| formula | symmetry | case | method | remark | result | experiment |
|---|---|---|---|---|---|---|
| CuPt-ordered AsGa2P | - | - | HSE12 | - | calculated lowest direct bandgap 2.134 eV | GaP0.5As0.5 (alloy, F-43m): smallest direct gap = 2.04 eV (polycrystal, 1e+17 carriers per cm³, 300 K, electroreflectance) |
| Ga4HgP4Se | R3m | +1.5% (0001) biaxial strain, out-of-plane dimension fixed | DFT-PBEsol | without LO-TO splitting | maximum zone-center phonon frequency (no LO-TO splitting) 360 1/cm | - |
| CoPtW | Imm2 | -1% [010] uniaxial strain | DFT (LDA) | - | volume 13.2 Å³/atom | - |
| BaLa2Se5Zn | I4/mcm | - | DFT-r2SCAN | - | hole effective mass (harmonic mean over directions) 0.610 m₀ | - |
| AgAl2Pd | P4/mmm | - | PET-OMat-S (machine-learned potential) | - | elastic stiffness constant C44 53.25 GPa; polycrystalline Poisson's ratio ν (Hill average) 0.388; longitudinal acoustic velocity (polycrystalline average) 4.644 km/s; v_t (polycrystal) 1.987 km/s; Debye temperature from elastic constants 268.1 K | - |
| Cl2F4HfRb2 | C2/m | - | DFT-HSE06 | without LO-TO splitting | maximum zone-center phonon frequency (no LO-TO splitting) 572 1/cm | - |
| Ca2RuNiGe2 | P-4m2 | - | PET-OMat-S (machine-learned potential) | - | E_form -0.52 eV atom⁻¹ | - |
| AlCa2Si | Cmcm | lattice parameters set to Ca2GaAl values | DFT-PBEsol | - | DOS near E_F (about ±0.2 eV) 0.560 states/eV per atom | - |
| NiB | Cmcm | - | BEEF-vdW | - | lowest optical-branch frequency at the BZ center (negative for an imaginary mode) 203.1 1/cm | - |
| AuCo2Hf | P4/mmm | - | DFT-PBEsol | - | volume 13.8 Å³/atom | - |
| Mg3NiO4 | Pm-3m | -3% [110] uniaxial strain | r²SCAN+rVV10 | - | volume 9.0 Å³/atom | - |
| zirconium(IV) telluride (ZrTe2) | P63mc | - | DFT (LDA) | - | lowest optical-branch frequency at the BZ center (negative for an imaginary mode) 19.15 1/cm | - |